DFT results

Calculations on LaCrO₄F (C2/m, no. 12) with r2SCAN yield a 5d-projected electron count per La site in the occupied bands of 1.0, an occupied La 5d band center relative to the valence band maximum of -2.76 eV, a 4f-projected electron count per La site in the occupied bands of 0.2, an occupied La 4f band center relative to the valence band maximum of -1.82 eV, a 3d-projected electron count per Cr site in the occupied bands of 3.8 and an occupied Cr 3d band center relative to the valence band maximum of -3.58 eV.

Calculations on NaCl-type YBi with r²SCAN+rVV10 yield an yttrium 4d density of states at the Fermi energy per eV per yttrium atom of 0.14, a bismuth 6s density of states at the Fermi energy per eV per bismuth atom of 0.00 and a bismuth 6p density of states at the Fermi energy per eV per bismuth atom of 0.079.

Calculations on WFe₂Zn (Fm3̄m, no. 225) with r2SCAN yield an average Bader volume of W of 16.4 Å3, an average Bader volume of Fe of 11.8 Å3 and an average Bader volume of Zn of 11.7 Å3.

With r2SCAN, we obtain for Pd2AuAl2 (Cmc21) a DOS at the Fermi level (SOC included) of 0.32 per eV per atom.

Calculations on Sr2CuSn6 (Amm2) with r2SCAN yield an average Bader volume of Sr of 20.3 Å3, an average Bader volume of Cu of 18.3 Å3 and an average Bader volume of Sn of 32.7 Å3.

With r2SCAN, we obtain for Cu₅AuZn₂ (Pbam, no. 55) an average Bader volume of Cu of 12.0 Å3, an average Bader volume of Au of 18.7 Å3 and an average Bader volume of Zn of 11.6 Å3.

Calculations on Cs₃ErF₆ (C2/m, no. 12) with r2SCAN (remark: 4f levels left out) yield a distance to the convex hull of 0.0 meV per atom and a mass density of 4.82 g/cm^3.

Calculations on Y₅Pd₄In (P4/mmm, no. 123) with r2SCAN yield a modulus of elasticity in shear of 32.4 GPa, a Young modulus of 86.4 GPa, a transverse contraction ratio of 0.34, a mass density of 7.29 g/cm^3, a modulus of hydrostatic compression of 87.6 GPa and an AU of 0.01.